Simulation summary

Formula, Space group, Functional, Result
BaNi2O6Si, No. 11, r²SCAN+U, volumetric mass density 4.77 g cm⁻³; decomposition energy ΔEd (compound minus competing phases) 74 meV atom⁻¹
GeMgO6Te, No. 150, r²SCAN+U+rVV10, volumetric mass density 5.72 g cm⁻³